Calculated properties

With PBE0, we obtain for a neutral missing Se atom (V_Se) (site 2 of 5) in Ga6Se5S (P3m1) (supercell size: 36 atoms) a calculated widest band gap in the vicinity of the Fermi level of 1.488 eV and a calculated energy separation between the highest filled and lowest empty states of 1.488 eV.